Simulation summary

bixbyite In2O3 (No. 206), hydrogen–fluorine complex (H_i–F_i), charge 0 | r2SCAN meta-GGA (remark: such values missed their lab check, which had only other elements) | initial-state ΔBE(In 3d) vs. defect-free crystal (single atom at r = 1.6 Å from defect center) -0.06 eV | initial-state ΔBE(In 3d) vs. defect-free crystal (single atom at r = 2.4 Å from defect center) 0.18 eV | initial-state ΔBE(In 3d) vs. defect-free crystal (single atom at r = 2.8 Å from defect center) 0.17 eV | initial-state ΔBE(In 3d) vs. defect-free crystal (single atom at r = 2.9 Å from defect center) 0.02 eV | initial-state ΔBE(In 3d) vs. defect-free crystal (single atom at r = 4.0 Å from defect center) -0.02 eV | initial-state ΔBE(In 3d) vs. defect-free crystal (single atom at r = 4.1 Å from defect center) 0.06 eV